DFT results

When a neutral Nb vacancy (8-fold site) in Nb8V (I4/mmm) (27-atom cell, V-rich) is calculated with HSE06 (remark: doubtful: it includes the strain energy of another functional's geometry), the E_f is 2.83 eV.
We ran r²SCAN+rVV10 on a neutral missing Al atom (9-fold site) in Al5Co (I4/mcm, tetragonal) (24-atom cell, Al-rich) and found that its E_f is 1.24 eV.